Simulation summary

Zr4CN3 in Pm-3m | r²SCAN (remark: doubtful) | electronic DOS in a window of about ±0.4 eV centered on the Fermi energy 0.278 states/eV per atom
CoNiSi4 in P4/nmm | DFT-LDA | electronic DOS in a window of about ±0.4 eV centered on the Fermi energy 0.189 states/eV per atom
Au3AgIn in P3m1, neutral In-on-Au antisite (next to 3 Ag, 6 Au and 2 In), supercell size: 30 atoms | r²SCAN (remark: doubtful) | electronic DOS in a window of about ±0.4 eV centered on the Fermi energy 0.350 states/eV per atom
TaMoSe2Te2 in P3m1, neutral Te-on-Se antisite (next to 3 Mo), supercell size: 24 atoms | SCAN | electronic DOS in a window of about ±0.4 eV centered on the Fermi energy 0.439 states/eV per atom
TiCoSi in P-62m | GGA-PBE | electronic DOS in a window of about ±0.4 eV centered on the Fermi energy 0.700 states/eV per atom
ScTiH4 in R-3m | DFT-LDA | electronic DOS in a window of about ±0.4 eV centered on the Fermi energy 0.336 states/eV per atom
WReS3Te in P2_1/m | DFT-LDA | electronic DOS in a window of about ±0.4 eV centered on the Fermi energy 0.381 states/eV per atom
BiRuO3 in R3c | GGA-PBE | electronic DOS in a window of about ±0.4 eV centered on the Fermi energy 0.605 states/eV per atom